Computed values

At the PBEsol level, monoclinic SnSi4Ge2C [Cm, No. 8] (biaxial ε_∥ = -1.5%, (001) plane) shows a volume of 19 Å³/atom.

At the PBEsol level, rhombohedral Ag3TiF7 [R3m, No. 160] (-1% axial strain in the [11-20] direction) shows a volume of 13 Å³/atom.

At the r²SCAN+D3(BJ) level, monoclinic ScBiSb2Se2Te4 [Pm, No. 6] (biaxial ε_∥ = +1%, (010) plane) shows a volume of 31 Å³/atom.

At the HSE06 level, cubic NaRbKSb [F-43m, No. 216] shows a volume of 39 Å³/atom.

According to PBEsol, hexagonal Ti2Ag2InGa [P-6m2, No. 187] has a volume of 17 Å³/atom.

At the PBEsol level, trigonal SnGeSi [P3m1, No. 156] (biaxial ε_∥ = -1%, (0001) plane) shows a volume of 25 Å³/atom.

According to HISS, hexagonal CoCu2 [P-62m, No. 189] has a volume of 12 Å³/atom.

According to HSEsol, Hf2V3Co [R-3m] (-1% uniaxial strain along [11-20]) has a volume of 15 Å³/atom.